Nd2Si2O7 (P21/c): calculated and measured properties

Density
- calculated, DFT (r2SCAN): 5.55 g/cm³
- lab: 5.04 g/cm³ (type G (pseudo-orthorhombic, P21/n), powder, X-ray density)
- lab: 5.01 g/cm³ (type G (pseudo-orthorhombic, P21/n), powder, 293 K, pycnometer)